Calculated properties

zinc-blende InP in F-43m, no. 216, Ge(P) center, total spin moment of 1 μB in the 0 charge state and 0 μB in the -1 charge state; DFT-r2SCAN (remark: such barriers missed their lab check, and real ones can be far lower); classical barrier to electron trapping by the defect in charge state 0, from configuration-coordinate curves: 0.59 eV
gaseous LiH, name: lithium hydride; binary-encounter-Bethe (BEB) theory on G0W0 levels//ωB97X-D3(BJ) (remark: this method missed its lab check); peak total electron-impact ionisation cross-section: 3.67 Å²
non-crystalline InGaZnO4 formed by cooling at 3 kelvin per picosecond, O atom (neighbours Ga at 1.83 Å (which has 4 O), Zn at 2.01 Å (4 O), Zn at 2.05 Å (5 O), Zn at 2.30 Å (5 O)), quenched structure 8, no defects, broadening of 1 eV, energy axis shifted so the ZnO peak matches experiment; LAK with a full core hole on r²SCAN geometries (remark: such values missed their lab check; a learned potential made the glass); leading-edge position of the O K-edge XAS at σ_abs = 0.25 Mb: 532.14 eV; center of mass of the O K-edge XAS spectrum between 528 and 548 eV: 538.48 eV; 1st peak energy in O K-XANES (of 4 peaks): 534.0 eV; E_peak (O K-edge XAS, 2nd of 4 peaks): 536.3 eV; O K-edge absorption peak energy (3rd of 4 peaks): 539.8 eV; X-ray absorption peak energy E_p (O K edge, 4th of 4 peaks): 542.1 eV
V2N in P-31m, no. 162, Ge(i) center; DFT-r2SCAN (remark: not checked against measurements); E_sol(Ge) vs. bulk Ge: 4.87 eV
reaction Hf(CH3O)(MeCp)2(CH3)* → Hf(cyclo[C(CH2)CHCHCHCH])(CH3O)(MeCp)(CH3)* + H* on Si-terminated HfSi(210) (axes b < c < a); harmonic transition-state theory on rev-vdW-DF2 (remark: this method missed its lab check on barriers; an adsorbate's ring lies on the surface, and has nearly left its metal); common logarithm of the rate constant of the back reaction in s⁻¹ per site, at 300 °C and unit coverages: 3.8
wurtzite ZnO in P63mc, no. 186, Cd(Zn) center, most favourable atomic arrangement for each defect charge; DFT-HSE06 (remark: not checked against measurements); change in defect formation energy at -1.5% volumetric strain under hydrostatic deformation, charge state 0: 103 meV; change in defect formation energy at +1.5% volumetric strain under hydrostatic deformation, charge state 0: -100 meV; change in defect formation energy at -2% biaxial strain in the (001) plane for charge state 0: 145 meV; change in defect formation energy at +2% biaxial strain in the (001) plane for charge state 0: -158 meV; formation energy relative to the unstrained crystal at -1% strain under [100] uniaxial stress, defect charge 0: 21 meV; formation energy relative to the unstrained crystal at +1% strain under [100] uniaxial stress, defect charge 0: -22 meV
bare (10-10)-oriented GaN surface, ordered monolayer of the thiol C6H6S (R-SH → RS* + H*, R = phenyl, H* on a surface anion), grafting density 2.43 molecules/nm², 2 per simulation cell; BEEF-vdW on rev-vdW-DF2 geometries (remark: not checked against measurements); per-molecule reaction energy ΔE_r (from the uncoated surface and gaseous reactant, ΔE_r < 0 favorable): -2.75 eV
antiferrodistortive SrTiO3, Os(Ti) center, charge +1, spin 3/2, about C1 symmetry, nucleus: O with 1 Os at 1.93 Å, 1 Ti at 2.05 Å and 2 Sr at 2.66 to 2.76 Å, 1.93 Å from the atom with the most spin, mean of 2 alike; DFT-HSE06 (remark: some of the distortion may be the host's own); integrated p spin density inside the atomic PAW sphere: 0.108 electrons
clean Co(0001), surface Co atom (bonded to H and 9 Co; level with the adsorbate-free surface's top heavy atom; one of 2 alike) beside the adsorbed product of the step GeH4 → GeH3* + H*, surface coverage 1.19 nm⁻²; r²SCAN ΔSCF on r²SCAN+rVV10 geometries (remark: its lab check passed, but had no case like this; its calibration, in a metal, may not carry over; the product may have lower forms; about the mean of a spin-split line); Co 2p3/2 core-level binding energy (CLBE, Fermi-level reference, aligned to one measured peak): 778.35 eV
2H-AlN, (Ca(Al)–v(Al)) defect complex, total spin moment of 0 μB in the 0 charge state and 1 μB in the -1 charge state; DFT-HSE06; (0/-) CTL above the VBM: 2.07 eV; (0/-) CTL below the CBM: 3.52 eV
stibnite Sb2S3 in Pnma, Mo on Sb's site, on the 4c site with 5 S neighbours at a mean 2.70 Å; DD-RSH-CAM (remark: a charge may not be stable); spectral width of the emission at T = 300 K (e⁻ capture, initial q = +1): 0.32 eV
protolytic elimination of H2 from SiH2I2 + (CH3)2NNH2 to form SiHI2NHN(CH3)2 in the gas phase; ωB97X-D3(BJ); distance between the newly bonded Si and N atoms in the first product: 1.70 Å; Mayer bond order of the new Si-N bond in the first product: 1.28; Hirshfeld stockholder charge on the first product's silicon atom: 0.29 e; r(H-H) for the newly formed bond in product 2: 0.76 Å; H–H Mayer bond order (newly formed bond, second product): 1.00
monoclinic Ga2O3, (S(O)–v(Ga)) defect complex, CN(Ga site) = 4 O at 1.84 Å on average, CN(O site) = 3 Ga at 1.87 Å on average, total moment 1 μ_B in the 0 charge state and 0 μ_B in the -1 charge state; HISS (remark: the same atoms are lower as another defect; the host also self-traps holes; such values missed their lab check); full width at half maximum of the emission band at 0 K for hole capture at charge -1: 0.51 eV
hydroxyl-covered hexagonal La2O3(0001) bearing 10.0 OH groups per square nanometer, N atom (in C9H24N3Zr; bonded to 2 C and Zr; accepting an H bond from O; one of 3 alike) of the adsorbed product of the step O-H* + Zr(NEtMe)4 → O-Zr(NEtMe)3* + HNEtMe, surface coverage 0.83 nm⁻²; r²SCAN ΔSCF on r²SCAN+rVV10 geometries (remark: its lab check passed, but had no case like this; one of several forms of this termination; the surface is metastable, as it has a lower form; the product may have lower forms; a little less sure, as it converged slowly); E_B(N 1s) (adsorbate-free surface E_vac = 0, calibrated to one experimental line): 401.14 eV
rutile GeO2 in P42/mnm, no. 136, Ag(i) center, at the energy minimum of the migration path; DFT-HSE06 (remark: a rival form or path lies close; not checked against measurements); lowest principal value of the defect elastic dipole, q = +1, Fermi energy at the valence-band maximum (expansion positive): 17.2 eV; median eigenvalue of P_ij for q = +1 and E_F = E_v (positive = lattice expansion): 35.7 eV; largest principal value of the elastic dipole tensor in charge state +1 with the Fermi level at the VBM (positive for lattice expansion): 35.7 eV
amorphous phase of La2Si2O7, reaction Si-O + HF → Si-F + H-O of one molecule with one Si-O bond, 3 typical bonds, averaged; PBE0-D3(BJ) on r²SCAN+rVV10 geometries (remark: the same calculation in r2SCAN+rVV10 missed its lab check on reaction energies; a learned potential made the glass; the search is unsure in glasses with a metal; many such bonds gave no path; at some sites the attacked bond doesn't fully break); E(product) − E(empty glass) − E(free molecule): 0.37 eV